Calculated properties

Calculations on a (111)-oriented Pt3Co surface (space group Pm-3m) (film thickness 11.1 Å) with vdW-DF-cx+SOC yield a near-Fermi-level density of states (DOS, window half-width ≈ 0.2 eV) of 1.487 states/eV per atom, a maximum spin magnetic moment on a single atom of 1.989 μB and a maximum absolute local orbital moment of 0.082 μB.